Computed values

PBE+D3(BJ) predicts that 4H-stannic sulfide ((0001) in-plane biaxial strain of -0.8%) has a strain normal to the (0001) plane of 0.617 %.
PBE gives InGaNAs (R3m) (+2.4% biaxial strain in the (0001) plane) a strain normal to the (0001) plane of -1.754 %.